Simulation summary

| Crystal | Symmetry | Functional | Result |
|---|---|---|---|
| Al₂Ru₃Ti | P4/mmm | DFT (r2SCAN) | absolute value of eQV_zz/h at the aluminum nucleus 1.17 MHz; highest-frequency Al NQR line 0.350 MHz |
| titanium disulfide | P6₃/mmc | r2SCAN+rVV10 | absolute value of eQV_zz/h at the sulfur nucleus 2.15 MHz; highest-frequency S NQR line 1.08 MHz |
| C₃H₄Cl₂CuN₂S | P2₁/c | r2SCAN+rVV10 | absolute value of eQV_zz/h at the sulfur nucleus 25.2 MHz; highest-frequency S NQR line 12.7 MHz |
| AlPt₃Ca₂ | R3̄m | DFT (r2SCAN) | absolute value of eQV_zz/h at the aluminum nucleus 8.28 MHz; highest-frequency Al NQR line 2.48 MHz |
| CrCo3Ni4 | I4/mmm | DFT (r2SCAN) | absolute value of eQV_zz/h at the nickel nucleus 4.83 MHz; highest-frequency Ni NQR line 2.57 MHz |
| C₁₁H₁₂ClF₃N₂O₂RuS | P1̄ | r2SCAN+rVV10 | absolute value of eQV_zz/h at the sulfur nucleus 4.08 MHz; highest-frequency S NQR line 2.20 MHz; principal component of the electric field gradient at the chlorine site 17.8 ×10²¹ V/m²; asymmetry parameter η of the Cl EFG tensor 0.07; absolute value of eQV_zz/h at the chlorine nucleus 35.2 MHz; highest-frequency Cl NQR line 17.6 MHz |
| WCuCa₂O₆ | P2₁/c | r2SCAN+U | absolute value of eQV_zz/h at the copper nucleus 121 MHz; highest-frequency Cu NQR line 60.4 MHz; principal component of the electric field gradient at the tungsten site 12.7 ×10²¹ V/m²; asymmetry parameter η of the W EFG tensor 0.21 |
| Rh₇Sc₄Sb₆ | Im3̄m | DFT (r2SCAN) | absolute value of eQV_zz/h at the antimony nucleus 78.2 MHz; highest-frequency Sb NQR line 23.5 MHz |
| Ga₃Co₂Ca | Cmcm | DFT (r2SCAN) | absolute value of eQV_zz/h at the cobalt nucleus 11.5 MHz; highest-frequency Co NQR line 2.43 MHz |
| Cd₂HgSeS₂ | Cmc2₁ | r2SCAN+rVV10 | absolute value of eQV_zz/h at the sulfur nucleus 4.17 MHz; highest-frequency S NQR line 2.10 MHz |
| HfNaRbCl₆ | P3̄1c | r2SCAN+rVV10 | absolute value of eQV_zz/h at the sodium nucleus 0.562 MHz; highest-frequency Na NQR line 0.281 MHz; principal component of the electric field gradient at the hafnium site -1.48 ×10²¹ V/m²; asymmetry parameter η of the Hf EFG tensor 0.00; absolute value of eQV_zz/h at the hafnium nucleus 120 MHz; highest-frequency Hf NQR line 25.8 MHz |
| ZnCuF₆ | R3̄ | DFT (r2SCAN) | absolute value of eQV_zz/h at the zinc nucleus 2.17 MHz; highest-frequency Zn NQR line 0.650 MHz; principal component of the electric field gradient at the fluorine site 23.0 ×10²¹ V/m²; asymmetry parameter η of the F EFG tensor 0.20 |
| GaTi2V2Se8 | Imm2 | DFT (r2SCAN) | absolute value of eQV_zz/h at the titanium nucleus 11.7 MHz; highest-frequency Ti NQR line 2.49 MHz; principal component of the electric field gradient at the vanadium site -2.56 ×10²¹ V/m²; asymmetry parameter η of the V EFG tensor 0.76; absolute value of eQV_zz/h at the vanadium nucleus 3.22 MHz; highest-frequency V NQR line 0.646 MHz |
| CaYbSbI | R3m | r2SCAN+rVV10 | absolute value of eQV_zz/h at the antimony nucleus 64.0 MHz; highest-frequency Sb NQR line 19.2 MHz; principal component of the electric field gradient at the iodine site -5.14 ×10²¹ V/m²; asymmetry parameter η of the I EFG tensor 0.00; absolute value of eQV_zz/h at the iodine nucleus 85.6 MHz; highest-frequency I NQR line 25.7 MHz |
| YbNbB₂O₆ | R3̄ | DFT (r2SCAN) | absolute value of eQV_zz/h at the boron nucleus 2.69 MHz; highest-frequency B NQR line 1.35 MHz; principal component of the electric field gradient at the oxygen site -6.10 ×10²¹ V/m²; asymmetry parameter η of the O EFG tensor 0.83; absolute value of eQV_zz/h at the oxygen nucleus 3.77 MHz; highest-frequency O NQR line 1.03 MHz |
| CuBi₂SbS₅ | Cmc2₁ | DFT (r2SCAN) | absolute value of eQV_zz/h at the antimony nucleus 157 MHz; highest-frequency Sb NQR line 47.0 MHz |